Simulation summary

| Crystal | Symmetry | System | Method | Remark | Result |
|---|---|---|---|---|---|
| aluminum vanadium molybdenum oxide AlVMoO7 | Pnma | temp. 300 K | r2SCAN | - | lattice component of thermal conductivity (κ_l) 2.9 W/(m K); lattice thermal conductivity without isotope scattering 2.9 W/(m K); phonon thermal conductivity κ_ph in grains of size 100 nm 2.6 W/(m K); lattice thermal diffusivity (D_lat) 1.4 mm²/s; heat capacity at constant volume (C_v) 2.07 MJ/(m³ K); heat-capacity-weighted anharmonic phonon linewidth as a percentage of frequency 3.0 |
| ZrSnO4 | I-4m2 | at 600 K | r2SCAN | - | lattice component of thermal conductivity (κ_l) 8.9 W/(m K); lattice thermal conductivity without isotope scattering 8.9 W/(m K); phonon thermal conductivity κ_ph in grains of size 100 nm 6.9 W/(m K); lattice thermal diffusivity (D_lat) 3.3 mm²/s; heat capacity at constant volume (C_v) 2.72 MJ/(m³ K); heat-capacity-weighted anharmonic phonon linewidth as a percentage of frequency 2.9 |
| Gd3SbO3 | C2/m | temp. 600 K | r2SCAN | - | lattice thermal conductivity (κ_l) along [100] 1.2 W/(m K); lattice thermal conductivity along the b axis 1.9 W/(m K); LTC along the c-axis 1.1 W/(m K) |
| stannite Cu2HgSiTe4 | I-42m | at 300 K | r2SCAN+rVV10 | - | lattice thermal conductivity (κ_l) along [100] 2.8 W/(m K); lattice thermal conductivity along the b axis 2.8 W/(m K); LTC along the c-axis 2.0 W/(m K) |
| Ni3(BO3)2 | Pnnm | at 600 K | r2SCAN+U | - | lattice thermal conductivity (κ_l) along [100] 6.1 W/(m K); lattice thermal conductivity along the b axis 5.3 W/(m K); LTC along the c-axis 5.9 W/(m K) |
| Nb3SBr7 | P3m1 | temp. 600 K | r2SCAN+rVV10 | - | lattice component of thermal conductivity (κ_l) 2.0 W/(m K); lattice thermal conductivity without isotope scattering 2.1 W/(m K); phonon thermal conductivity κ_ph in grains of size 100 nm 1.5 W/(m K); lattice thermal diffusivity (D_lat) 1.3 mm²/s; heat capacity at constant volume (C_v) 1.62 MJ/(m³ K); heat-capacity-weighted anharmonic phonon linewidth as a percentage of frequency 1.9 |
| ZnCrP2O7 | P-1 | temp. 300 K | r2SCAN+U | - | lattice thermal conductivity (κ_l) along [100] 2.8 W/(m K); lattice thermal conductivity along the b axis 3.5 W/(m K); LTC along the c-axis 2.2 W/(m K) |
| cobalt manganese titanium oxide CoMn2TiO6 | R3 | temp. 300 K | r2SCAN+U | - | lattice thermal conductivity (κ_l) along [100] 9.0 W/(m K); lattice thermal conductivity along the b axis 9.0 W/(m K); LTC along the c-axis 6.8 W/(m K) |
| SrGa2S4 | Cccm | at 600 K | r2SCAN | - | lattice thermal conductivity (κ_l) along [100] 3.2 W/(m K); lattice thermal conductivity along the b axis 1.2 W/(m K); LTC along the c-axis 1.2 W/(m K) |
| L12 Pt3In | - | temp. 600 K | r2SCAN | metallic, and in good metals electrons carry most of the heat; by r2SCAN, their part is 35 W/(m K) at 300 K; the lattice part leaves out scattering by electrons, so may be too high | lattice component of thermal conductivity (κ_l) 1.9 W/(m K); lattice thermal conductivity without isotope scattering 1.9 W/(m K); phonon thermal conductivity κ_ph in grains of size 100 nm 1.6 W/(m K); lattice thermal diffusivity (D_lat) 0.75 mm²/s; heat capacity at constant volume (C_v) 2.54 MJ/(m³ K); heat-capacity-weighted anharmonic phonon linewidth as a percentage of frequency 6.2 |
| CuNb(PO4)2 | P2_1/m | temp. 300 K | r2SCAN | - | lattice component of thermal conductivity (κ_l) 3.5 W/(m K); lattice thermal conductivity without isotope scattering 3.5 W/(m K); phonon thermal conductivity κ_ph in grains of size 100 nm 2.6 W/(m K); lattice thermal diffusivity (D_lat) 1.6 mm²/s; heat capacity at constant volume (C_v) 2.20 MJ/(m³ K); heat-capacity-weighted anharmonic phonon linewidth as a percentage of frequency 2.1 |
| barium calcium silver phosphide BaCaAg2P2 | P-3m1 | temp. 300 K | r2SCAN | - | lattice component of thermal conductivity (κ_l) 2.6 W/(m K); lattice thermal conductivity without isotope scattering 2.6 W/(m K); phonon thermal conductivity κ_ph in grains of size 100 nm 2.0 W/(m K); lattice thermal diffusivity (D_lat) 1.5 mm²/s; heat capacity at constant volume (C_v) 1.69 MJ/(m³ K); heat-capacity-weighted anharmonic phonon linewidth as a percentage of frequency 2.0 |
| BaNi2(AsO4)2 | R-3 | at 600 K | r2SCAN+U | - | lattice component of thermal conductivity (κ_l) 2.0 W/(m K); lattice thermal conductivity without isotope scattering 2.0 W/(m K); phonon thermal conductivity κ_ph in grains of size 100 nm 1.8 W/(m K); lattice thermal diffusivity (D_lat) 0.68 mm²/s; heat capacity at constant volume (C_v) 2.93 MJ/(m³ K); heat-capacity-weighted anharmonic phonon linewidth as a percentage of frequency 4.5 |
| sodium neptunium oxide Na5NpO6 | C2/m | temp. 300 K | r2SCAN | - | lattice thermal conductivity (κ_l) along [100] 2.7 W/(m K); lattice thermal conductivity along the b axis 2.6 W/(m K); LTC along the c-axis 2.6 W/(m K) |
| iron chloride FeCl3 | P312 | temp. 600 K | r2SCAN+U+rVV10 | - | lattice thermal conductivity (κ_l) along [100] 2.3 W/(m K); lattice thermal conductivity along the b axis 2.3 W/(m K) |
| Cr(SO4)F | P-1 | temp. 300 K | r2SCAN+U | - | lattice component of thermal conductivity (κ_l) 5.6 W/(m K); lattice thermal conductivity without isotope scattering 5.6 W/(m K); phonon thermal conductivity κ_ph in grains of size 100 nm 4.3 W/(m K); lattice thermal diffusivity (D_lat) 2.4 mm²/s; heat capacity at constant volume (C_v) 2.30 MJ/(m³ K); heat-capacity-weighted anharmonic phonon linewidth as a percentage of frequency 1.8 |